Simulation summary

| compound | symmetry | theory | mean Rh–neighbor distance (11 nearest neighbors) [Å] | mean Ir–neighbor distance (11 nearest neighbors) [Å] |
|---|---|---|---|---|
| Co2Rh3Ir3Zr8 | Cm, no. 8 | r²SCAN | 2.876 | 2.869 |